A pair made of a La-on-Zr substitution and H at an interstitial site in monoclinic ZrO2 [No. 14] (charge -1, spin 1/2, about C1 symmetry, nucleus: H with 1 O at 0.98 Å and 2 Zr at 2.37 to 2.49 Å, part of the defect, 2.37 Å from the atom with the most spin) was studied in DD-PBE0 on HSE06 geometries (remark: this charge is never the stable one), where its ¹H isotropic hyperfine coupling constant equals 22.3 MHz, its electron–nuclear dipolar coupling A_dip of ¹H (A∥ = A_iso + 2A_dip) equals 2.54 MHz and its net spin within the atom's Voronoi cell equals 0.018 electrons.

A vacancy of Ge next to interstitial H in diamond-cubic Ge [Fd-3m] (at the measured lattice, charge 0, spin 1/2, about Cs symmetry, nucleus: H with 1 Ge at 1.54 Å, part of the defect, 2.75 Å from the atom with the most spin) was studied in r2SCAN on HSE06 geometries (remark: probably depends on the cell's size; sensitive to the k-mesh; rough, as it's sensitive to the k-mesh), where its ¹H isotropic hyperfine coupling constant equals -0.75 MHz and its electron–nuclear dipolar coupling A_dip of ¹H (A∥ = A_iso + 2A_dip) equals 2.10 MHz.

Within PBEsol on HSE06 geometries, a pair made of a Sr-on-La substitution and H at an interstitial site in hexagonal La2O3 [No. 164] (charge -1, spin 1/2, about Cs symmetry, nucleus: H with 6 O at 2.46 to 2.53 Å, 5 La at 2.70 to 2.79 Å and 1 Sr at 2.71 Å, part of the defect and with the most spin) (remark: this charge is never the stable one) is found to have a ¹H isotropic hyperfine coupling constant of 927 MHz, an electron–nuclear dipolar coupling A_dip of ¹H (A∥ = A_iso + 2A_dip) of 1.95 MHz and a net spin within the atom's Voronoi cell of 0.548 electrons.

Within PBEsol on HSE06 geometries, a pair made of a S-on-N substitution and H at an interstitial site in zincblende BN (charge +1, spin 1/2, about Cs symmetry, nucleus: H with 1 N at 1.03 Å and 1 B at 1.34 Å, part of the defect, 1.34 Å from the atom with the most spin) (remark: this charge is never the stable one) is found to have a ¹H isotropic hyperfine coupling constant of -1.52 MHz, an electron–nuclear dipolar coupling A_dip of ¹H (A∥ = A_iso + 2A_dip) of 45.6 MHz and a net spin within the atom's Voronoi cell of 0.125 electrons.

A pair made of a Ta-on-Hf substitution and H at an interstitial site in baddeleyite-type HfO2 (charge -1, spin 1/2, about C1 symmetry, nucleus: H with 1 Ta at 1.79 Å and 1 Hf at 2.18 Å, part of the defect, 1.79 Å from the atom with the most spin) was studied in HSE06, where its ¹H isotropic hyperfine coupling constant equals -24.2 MHz, its electron–nuclear dipolar coupling A_dip of ¹H (A∥ = A_iso + 2A_dip) equals 7.45 MHz, its net spin within the atom's Voronoi cell equals 0.004 electrons and its PAW-sphere s spin population of the atom equals -0.006 electrons.

A pair made of a La-on-Hf substitution and H at an interstitial site in ordered Hf0.5Zr0.5O2 [No. 7] (polar orthorhombic phase, Hf and Zr in alternate (001) planes, charge -1, spin 1/2, about C1 symmetry, nucleus: H with 1 O at 1.02 Å, 1 Hf at 2.42 Å and 1 La at 2.46 Å, part of the defect, 2.63 Å from the atom with the most spin) was studied in DD-PBE0 on HSE06 geometries (remark: this charge is never the stable one), where its ¹H isotropic hyperfine coupling constant equals 25.7 MHz, its electron–nuclear dipolar coupling A_dip of ¹H (A∥ = A_iso + 2A_dip) equals 19.0 MHz and its net spin within the atom's Voronoi cell equals 0.238 electrons.

Within PBEsol on HSE06 geometries, a pair made of a Ge-on-Y substitution and H at an interstitial site in C-type Y2O3 (charge +1, spin 1/2, on the Y site with 6 O at a mean 2.28 Å, about C1 symmetry, nucleus: H with 1 O at 0.98 Å and 2 Y at 2.58 to 2.73 Å, part of the defect, 2.11 Å from the atom with the most spin) (remark: this charge is never the stable one) is found to have a ¹H isotropic hyperfine coupling constant of -4.34 MHz, an electron–nuclear dipolar coupling A_dip of ¹H (A∥ = A_iso + 2A_dip) of 20.4 MHz and a net spin within the atom's Voronoi cell of 0.146 electrons.